ordered InP0.375As0.625 (Pm) (Pm site ordering, fraction of unlike pairs = 46%) was studied in DFT (PBEsol), where its energy measured from that of the Amm2 ordering with an unlike-pair fraction of 42% equals -0.513 meV atom⁻¹.